{"compound": "wurtzite AlN", "system": "iridium substitutional on aluminum (Ir_{Al}), charge 0, spin 1, about C3v symmetry, nucleus: N with 3 Al at 1.85 to 1.88 Å and 1 Ir at 2.07 Å, 2.07 Å from the atom with the most spin, mean of 3 alike", "method": "PBEsol on HSE06 geometries", "isotropic part of the nitrogen-14 hyperfine tensor [MHz]": 4.74, "nitrogen-14 anisotropic hyperfine parameter (A∥ − a)/2 [MHz]": -2.32, "e²Qq/h (¹⁴N) [MHz]": 1.97, "site spin magnetisation (Voronoi-cell integration) [electrons]": 0.190}
{"compound": "wurtzite GaN", "space_group": "P63mc", "system": "indium-zinc pair (In_{Ga}–Zn_{Ga}), charge 0, spin 1/2, about Cs symmetry, nucleus: N with 2 Ga at 1.91 Å, 1 Zn at 1.98 Å and 1 In at 2.12 Å, 3.16 Å from the atom with the most spin", "method": "DD-PBE0 on HSE06 geometries", "isotropic part of the nitrogen-14 hyperfine tensor [MHz]": 7.23, "nitrogen-14 anisotropic hyperfine parameter (A∥ − a)/2 [MHz]": 7.49, "e²Qq/h (¹⁴N) [MHz]": 1.10, "site spin magnetisation (Voronoi-cell integration) [electrons]": 0.147}